Formula; Symmetry; System; Theory; Remark; E_a(NH₃(g) dissociative adsorption, r2SCAN) [eV]
SrZr4CN4; R-3m; (0001) surface; r²SCAN; on (0001), with the saddle 0.50 eV below the gas; 0.00